Simulation summary

We ran HSE06 on Tc at the Al position (TcAl) in aluminum nitride (charge -1, spin 5/2, about C3v symmetry, nucleus: Al with 4 N at 1.84 to 1.90 Å, 3.15 Å from the atom with the most spin, mean of 3 alike) (remark: the isotropic part lacks core polarization) and found that its smallest-magnitude principal component of A(²⁷Al) is 2.93 MHz, its intermediate-magnitude principal value of the ²⁷Al hyperfine tensor is 3.50 MHz and its largest-magnitude principal value of the ²⁷Al hyperfine tensor is 4.87 MHz.